Crystal  Symmetry  System  Functional  Result
AlMg2N5Si2  No. 36  no spin  r²SCAN  formation energy -1.35 eV per atom
Cu2K2S4Ti  No. 21  -  r²SCAN+rVV10  volume 21.3 Å³ per atom